First-principles data

compound; space group; theory; calculated band gap [eV]
In2AlAsSb2; #156; optB86b-vdW; 0.00
ZrTiGe2O8; #82; AM05; 2.66